| Crystal | Space group | Functional | Remark | Energy of formation [eV/atom] | lab value |
|---|---|---|---|---|---|
| Al5P4As | R3m | PET-MAD-S 1.6+D3(BJ) (machine-learned potential) | - | -0.7 | - |
| In3GaSb4 | P-43m | PET-OMat-S (machine-learned potential) | - | -0.1 | - |
| K2TaNbO6 | P4mm | LDA | doubtful: it includes the strain energy of another functional's geometry | -3.1 | - |
| Mg2CdZnTe4 | P3m1 | PET-OMAD-S+D3(BJ) (machine-learned potential) | - | -0.5 | - |
| SiC | P63/mmc | PBEsol | doubtful: it includes the strain energy of another functional's geometry | 0.4 | SiC (cubic, beta, F-43m): formation enthalpy = -65.3 kJ/mol (298.15 K) |
| GaAl3S6 | Cm | LDA | - | -1.1 | - |
| B2 RuAl | Pm-3m | r2SCAN | - | -0.7 | formation enthalpy = -120 kJ/mol |
| HfTa3 | P-6m2 | PET-OMAD-S (machine-learned potential) | - | 0.2 | - |
| KSrZrBiO6 | F-43m | PBE | - | -2.2 | - |
| In6AlN2As5 | Cm | PBEsol | - | -0.1 | - |
| AlZn | P4/mmm | PBE | - | 0.1 | - |
| YPtCu4 | F-43m | PBEsol | - | -0.4 | - |
| NaKMnF4 | I4mm | vdW-DF | doubtful: it includes the strain energy of another functional's geometry | -2.9 | - |
| In3NPAs | P3m1 | PET-OMat-S (machine-learned potential) | - | 0.0 | - |
| WZrS4 | P-3m1 | PET-OMat-S (machine-learned potential) | doubtful: it includes the strain energy of another functional's geometry | -1.0 | - |
| CoPt2Si6 | I4/mmm | PET-OMat-S (machine-learned potential) | - | -0.4 | - |